vdW-DF-cx run on trigonal Na5Ca2LaN2 [P3m1] finished: net magnetic moment μ = 0.00 Bohr magnetons per atom
r²SCAN with independent particles and HSE06's gap, at long wavelengths run on Hg2WO4 [C2/c] finished: zero-frequency birefringence at the independent-particle level = 0.410, zero-frequency IPA refractive index n(0) = 2.33